DFT results

| formula | symmetry | system | functional | remark | result |
|---|---|---|---|---|---|
| glassy InGaZnO₄ | - | O atom (bonded to 2 In, 1 Ga and 1 Zn at 2.04 to 2.25 Å), no defects, quench #7 | r²SCAN | such values missed their lab check; a learned potential made the glass | quadrupole coupling C_Q of ¹⁷O -2.44 MHz; field-gradient asymmetry η 0.43 |
| reaction Al(acac)(CH3)* → Al(acac)* + CH3* on Cu(111) | - | acac: acetylacetonate | rev-vdW-DF2 | - | Al-C distance in the transition state (breaking bond) 2.98 Å; magnitude of the transition state's imaginary frequency (rigid slab) 77 cm-1; net Bader charge on the adsorbate in the transition state 0.59 e; zero-point correction to the forward barrier -0.02 eV |
| α-AlF₃(011̄2) + 1 AlF₃ | - | reaction AlI2* + F* + SiI4(g) → AlI3* + SiFI3(g) at the added Al atom (originally bonded to 5 F), 1.92 nm² surface cell | rev-vdW-DF2//r2SCAN+rVV10 | not checked against measurements; a state may be metastable | reaction energy of the ligand's uptake 0.06 eV |
| Nb (columbium) | Im3̄m, #229 | vacant Nb site at the coherent twin boundary lying on the (112) plane, translated along the interface relative to the ideal geometry | RPBE on r2SCAN geometries | not checked against measurements | segregation energy (on the site nearest the fault plane, negative if bound) -0.121 eV; segregation energy (on the lowest site near the fault, negative if bound) -0.322 eV |
| ferroelectric orthorhombic hafnium(IV) oxide | - | pair made of a vacancy on the Hf sublattice and a vacancy on the O sublattice (V_Hf–V_O), most favourable atomic arrangement for each defect charge | HSE06 | the supercell may bias an open shell's anisotropy; not checked against measurements | slope of the formation energy with tensile biaxial strain in the (001) plane (charge -3, Fermi level at the valence band top) -74 meV/%; slope of the formation energy with tensile strain under uniaxial stress along [100] (charge -3, Fermi level at the valence band top) 33 meV/% |
| amorphous In-Ga-Zn-O (In:Ga:Zn = 4:2:3) | - | In atom (with a share of the trapped electrons; neighbours O at 2.12, 2.24, 2.30, 2.47 and 2.52 Å; nearest metal In at 3.07 Å; 2.64 Å from the defect) at interstitial H (charge -1; as a hydroxyl; nearest metals In at 2.3 Å, Zn at 2.5 Å, In at 2.6 Å, Zn at 2.8 Å and In at 2.9 Å) | r²SCAN | a learned potential made the glass; metals trap two of the electrons, and in HSE06 such forms are almost never as stable as charge +1; includes a lasting rearrangement of the glass | gain of s electrons in the atom's sphere (relative to the same atom without the defect) 0.16 |
| gaseous SCl2 | - | name: sulfur dichloride | ωB97M-V//ωB97X-D3(BJ) | not checked against measurements | vertical ionization energy 9.56 eV; vertical electron affinity 0.21 eV; anion vertical detachment energy 3.79 eV |
| first transition state in the aqueous oxidation of the Si-Si bond of Si(SiH3)2F-SiH3 (a cluster model of silicon) by peracetic acid | - | 3 further explicit waters, etchant at 1 mol/L, multistep oxidation; at this point: Si-O forms and 2 H transfers | ωB97M-V/SMD//B3LYP-D4 | - | Si-Si Wiberg bond order (bond to the leaving group) 0.93; intrinsic atomic orbital charge on the central Si 0.58 e; intrinsic atomic orbital charge on the leaving Si 0.36 e; Si-O Wiberg bond order (forming bond) 0.36 |
| F⁻-assisted Si–O hydrolysis step in the aqueous etching of SiO₂ (modeled by the SiF₃-OSiH₃ cluster) | - | plus 3 explicit H2O, etchant conc. 1 M, proceeding associatively | r2SCAN-D4/SMD//B3LYP-D4 | this method missed its lab check; no saddle was found, so a constrained structure stands in for it; in ωB97M-V/SMD it lies below a neighboring minimum, so is no barrier from that side | Gibbs energy of the first transition state relative to the separated reactants (Si-F forms, 25 °C) 15.3 kJ/mol |
| amorphous In-Ga-Zn-O (In:Ga:Zn = 2:2:1) | - | O atom (bonded to 2 In and 1 Zn; 1.62 Å from the defect) at interstitial H (charge -1; as a hydroxyl; nearest metals Ga at 2.3 Å, In at 2.5 Å, In at 2.7 Å, In at 2.9 Å and Zn at 3.2 Å) | r²SCAN | such values missed their lab check; a learned potential made the glass; metals trap two of the electrons, and in HSE06 such forms are almost never as stable as charge +1 | quadrupole coupling C_Q of ¹⁷O 4.16 MHz; field-gradient asymmetry η 0.27 |
| cyclo[CCH₂CH₂CCHCH₂CH₂CH](ads) + O(ads) → cyclo[CCCH₂CH₂CCHCH₂CH₂](ads) + OH(ads) on Ir(211) | - | - | harmonic transition-state theory on r2SCAN+rVV10//rev-vdW-DF2 | the same calculation in rev-vdW-DF2 missed its lab check on barriers; a much lower path may exist | log10 of the forward rate constant in s⁻¹ (200 °C, per site at unit coverages) -3.9; log10 of the forward rate constant in s⁻¹ (300 °C, per site at unit coverages) -0.9; log10 of the forward rate constant in s⁻¹ (400 °C, per site at unit coverages) 1.2; log10 of the backward rate constant in s⁻¹ (300 °C, per site at unit coverages) -7.4 |
| gas-phase dissociative ionization e⁻ + Ni(CO)3(SMe2) → Ni(CO)2(SMe2) + CO⁺ + 2 e⁻ | - | - | B2GP-PLYP-D3(BJ)//ωB97X-D3(BJ) | not checked against measurements | thermochemical threshold energy at 0 K 15.59 eV |